BiNbTe4 in Imma
functional: PBEsol
formation energy per atom: -0.20 eV atom⁻¹

ZrHfCN in No. 160
functional: PBE
formation energy per atom: -1.38 eV atom⁻¹

GeSiO4 in No. 3
functional: SevenNet-0 (machine-learned potential)
formation energy per atom: -2.23 eV atom⁻¹

GePbCSn in No. 160
functional: PBEsol
remark: doubtful: it includes the strain energy of another functional's geometry
formation energy per atom: 0.84 eV atom⁻¹